Calculated properties

| formula | space group | functional | Voigt–Reuss–Hill shear modulus [GPa] | isotropic Young's modulus in the Voigt–Reuss–Hill (VRH) scheme [GPa] | polycrystalline Poisson's ratio ν (Hill average) | vL (polycrystal) [km/s] | polycrystalline transverse sound velocity [km/s] | Debye temperature ΘD from the average sound velocity [K] |
|---|---|---|---|---|---|---|---|---|
| Hg10SSe8Te | Cm, no. 8 | PET-MAD-S 1.6 (machine-learned potential) | 12.74 | 34.96 | 0.372 | 2.836 | 1.282 | 138.6 |